Computed values

r²SCAN gives As on the Si site (AsSi) (next to 2 Co and 2 Ni) in Co3NiSi8 in #123 (1-in-32 replacement) a lattice parameter a of 3.771 Å, a unit-cell edge length c of 10.68 Å, an average distance from the impurity site to the 4 nearest atoms of 2.317 Å and a relative variation of the volume per atom of 0.571 %.